monoclinic MnAu₂Br₆ (#15) / r2SCAN+U+rVV10 / magnetic moment 0.45 Bohr magnetons per atom
AgV4Se8 (F-43m) / r2SCAN / magnetic moment 0.48 Bohr magnetons per atom
FrCeS2 (P63/mmc) / r2SCAN+rVV10 / magnetic moment 0.25 Bohr magnetons per atom
Mo2MnB2 (P4/mbm) / r2SCAN / magnetic moment 0.00 Bohr magnetons per atom
cubic NaHg₂UCl₆ (#225) / r2SCAN+U / magnetic moment 0.10 Bohr magnetons per atom
Li2MgUTe4 (P2/m) / r2SCAN+rVV10 / magnetic moment 0.00 Bohr magnetons per atom
cubic Rb₂PuBr₆ (#225) / r2SCAN+rVV10 / magnetic moment 0.00 Bohr magnetons per atom
trigonal Ba₃InSn₂O₉ (#164) / r2SCAN / magnetic moment 0.07 Bohr magnetons per atom
FeAuO3 (C2/m) / r2SCAN+U / magnetic moment 0.00 Bohr magnetons per atom
monoclinic La₅Si₂ (#15) / r2SCAN / magnetic moment 0.25 Bohr magnetons per atom
tetragonal TiTaNi₁₄ (#123) / r2SCAN / magnetic moment 0.35 Bohr magnetons per atom
monoclinic Rb₂ScPuTe₄ (#10) / r2SCAN+rVV10 / magnetic moment 0.00 Bohr magnetons per atom
rhombohedral Ba₇Ir₁₂B₁₂ (#166) / r2SCAN / magnetic moment 0.03 Bohr magnetons per atom
Pu2OBr3 (C2/m) / r2SCAN+rVV10 / magnetic moment 0.00 Bohr magnetons per atom
Gd(CO3)F (P-62m) / r2SCAN / magnetic moment 1.17 Bohr magnetons per atom
Ti8VGe2 (C2/m) / r2SCAN / magnetic moment 0.00 Bohr magnetons per atom
cubic SrMg₃Cu (#221) / r2SCAN / magnetic moment 0.13 Bohr magnetons per atom
Y3CuN (Cmcm) / r2SCAN / magnetic moment 0.25 Bohr magnetons per atom
rhombohedral Ta₈VC₄S₈ (#166) / r2SCAN / magnetic moment 0.00 Bohr magnetons per atom
CaRhTeO6 (P312) / r2SCAN / magnetic moment 0.11 Bohr magnetons per atom
HfVRh4Zn2 (P4/mmm) / r2SCAN / magnetic moment 0.11 Bohr magnetons per atom
ScFe2B2 (I4/mmm) / r2SCAN / magnetic moment 0.69 Bohr magnetons per atom
RbK2(CO3)2 (R-3m) / r2SCAN / magnetic moment 0.09 Bohr magnetons per atom
KGeVTe3 (P21/m) / r2SCAN+rVV10 / magnetic moment 0.33 Bohr magnetons per atom
Rb2Pa3UO12 (R-3m) / r2SCAN / magnetic moment 0.04 Bohr magnetons per atom
Sr4Nb3O10 (I4/mmm) / r2SCAN / magnetic moment 0.00 Bohr magnetons per atom
rhombohedral Sc₄C₂F (#166) / r2SCAN / magnetic moment 0.00 Bohr magnetons per atom
tetragonal MgTi₄Co₅ (#123) / r2SCAN / magnetic moment 0.33 Bohr magnetons per atom
tetragonal PuSnO (#129) / r2SCAN / magnetic moment 1.64 Bohr magnetons per atom
K4BiPu3O12 (I4/mmm) / r2SCAN / magnetic moment 0.25 Bohr magnetons per atom
orthorhombic BaSr₂F₈ (#71) / r2SCAN / magnetic moment 0.18 Bohr magnetons per atom
monoclinic Ag₄CuSn₃Se₈ (#12) / r2SCAN / magnetic moment 0.00 Bohr magnetons per atom